Simulation summary

According to r2SCAN on r2SCAN+rVV10 geometries, a surface Si atom (bonded to 2 Si and 3 Ti, and to N of the adsorbate; 0.1 Å above the adsorbate-free surface's top heavy atom) beside intact adsorbed NH2 on pristine (001) facet of C54-type TiSi2 (θ = 0.64 nm⁻²) (remark: the thin slab distorts; the surface is metastable, as it has a lower form) has a Bader charge of Si (ground state) of 0.15 e and a Bader charge of Si (with the core hole, counting its charge) of -0.37 e. At the TASK level, near-interfacial V_O defect with one N atom added, a-HfO2 on a-In2O3 (depth in a-In2O3 = 2.4 Å, relative to interface 1) (remark: one site in one model; a metastable level in HSE06; the glass itself may hold the carrier; includes a wider rearrangement of the stack; the same calculation in HSE06 missed its lab check) shows a transition level above valence band of amorphous In2O3 (+4/+3) of 1.37 eV, a transition level above valence band of amorphous In2O3 (+3/+2) of 0.98 eV, a transition level above valence band of amorphous In2O3 (+2/+1) of 1.42 eV, a transition level above valence band of amorphous In2O3 (+1/0) of 1.06 eV and a transition level above valence band of amorphous In2O3 (0/-1) of 1.29 eV. According to HSE06 hybrid DFT, a C–Al defect pair (C_{O}–Al_{In}) in cubic In2O3 (lowest-energy structure taken separately for each charge) (remark: an unsure charge correction; not checked against measurements) has a relaxation volume (charge +4, Fermi level at the valence band top) of 15.3 Å³ and a relaxation volume (charge +4, Fermi level at the conduction band bottom) of 39.1 Å³. According to r2SCAN+rVV10, a C atom (in C3H6O; bonded to 3 H and C; C-C 1.51 Å) of reacted acetone (inserted into a surface Si-O bond) on amorphous SiO2 with a surface fluorine density of 4.1 nm⁻² (θ = 0.69 nm⁻²) (remark: one small patch, and a learned potential made the glass; the surface is metastable, as it has a lower form; other products may be lower) has a bond length C-H of 1.09 Å and a height above the adsorbate-free surface's top heavy atom of 0.2 Å. At the r2SCAN+rVV10 level, the etch step (*N)2(*NH)SiCl + HF(g) → (*N)2(*NH)SiF + HCl(g) (HF replacing Cl) on β-Si3N4(0001) with a mixed termination of 6.0 NH and 6.0 Cl per nm² (lateral cell size: 1.50 nm²) shows a zero-point correction to the activation barrier (from the adsorbed state) of -0.02 eV, a zero-point correction to the transition-state energy (relative to the separated reactants) of 0.02 eV, a zero-point correction to the adsorption energy before reaction of 0.04 eV and a zero-point correction to the reaction energy (from the separated reactants to the separated products) of -0.03 eV. According to GGA-PBEsol, the band of the bend of OH bonded to two Hf (the higher in wavenumber of 2 such; 3 modes per cell) at the reacting site before the step O-H* + HfI4 → O-HfI3* + HI on (-111) facet of monoclinic HfO2 hydroxylated to 2.3 terminal and 2.3 bridging OH sites per nm² (slab model with a cell area of 1.3 nm²) (remark: such values missed their lab check in r2SCAN+rVV10) has a harmonic wavenumber (intensity-weighted mean) of 1145 cm-1. At the r2SCAN+rVV10 level, a short-circuited Pt(001)/PbTiO3(001)/Pt(001) capacitor with a tetragonal P4mm film (25 cation planes thick, ending in TiO2, fcc Pt strained to fit the film, abrupt single-domain model, planes counted from the interface that the polarization points away from) (remark: not checked against measurements) shows an out-of-plane polar cation-anion offset in cation plane 25 of 0.41 Å. According to r2SCAN+rVV10, adsorbed H2S on clean NiAl(110) (intact molecule, surface coverage 1.08 nm^-2) (remark: this method missed its lab check) has an adsorption energy (negative if bound) of -0.46 eV.